Task: estimate the r2SCAN+rVV10 result for YSc3Sb4 (space group Cmmm).
Answer: elastic shear modulus 41.3 GPa, E-modulus 104 GPa, Poisson ratio 0.25, ρ 5.62 g/cm^3, bulk modulus −V(∂P/∂V) 70.3 GPa and universal anisotropy index (5G_V/GR + KV/KR − 6) 1.1